Compound, System, Method, Remark, Harmonic vibrational frequency [cm-1]
Q³ α-cristobalite SiO2(101) surface (4.9 SiOH nm⁻²), "band of the C-C stretch of CH bonded to two C and Hf (the lower in wavenumber of 2 such; one mode per cell) at the reacting site after the step O-H* + Hf(MeCp)2Me(OMe) → O-Hf(MeCp)Me(OMe)* + MeCpH, A_cell = 1.6 nm²", rev-vdW-DF2, such values missed their lab check in r2SCAN+rVV10; the product may have lower forms, 1349